Computed values

## the gas-phase dissociation Ru(CO)4(OH2) → Ru(CO)4 + H2O
PBE0-D3(BJ)//ωB97X-D3(BJ) results
remark: not checked against measurements
bond dissociation energy at 0 K: 0.27 eV

## gas-phase dissociation GeH2(iBu) → GeH2 + iBu
ωB97M-V//ωB97X-D3(BJ) results
remark: not checked against measurements
bond dissociation energy at 0 K: 2.00 eV